First-principles data

According to rigid-ion Morse (force field), CaAl₂Ge₂O₈ [P3̄, trigonal] has a single-crystal elastic constant C44 of 35.91 GPa, a max. Γ phonon freq. (computed cell) of 974.6 cm⁻¹, a ν (Hill average) of 0.316, a vL (polycrystal) of 6.747 km s⁻¹, a speed of sound (shear waves, polycrystal) of 3.499 km s⁻¹ and a Debye temperature from elastic constants of 491.4 K.
At the HSE06 level, Sr2Ru4GaGeAs2 [Amm2] shows a formation enthalpy of -0.68 eV atom⁻¹.
According to r2SCAN, InAl₄N₂P₃ [R3m, rhombohedral] (+2% biaxial strain in the (10-10) plane) has a lattice strain perpendicular to the (101̄0) planes of -1.474 %.
According to MS-B86bl, Heusler TiNi2Ga [Fm-3m] has a D(E) averaged from about 0.2 eV below to about 0.2 eV above EF of 0.795 states/eV per atom and a ⟨vF⟩ of 2.984 10⁵ m/s.